First-principles data

HSE06 predicts that C10H11ClN3O4P (P-1) has a calculated band gap of 3.54 eV. HSE06 gives Fe$_{2}$Mo$_{3}$O$_{12}$ (#2) a calculated band gap of 3.64 eV. HSE06 gives MgMn$_{3}$TiO$_{8}$ (#8) a calculated band gap of 2.57 eV. r2SCAN+U+rVV10 predicts that TlCoBr$_{4}$ (#2) has a calculated band gap of 0.00 eV.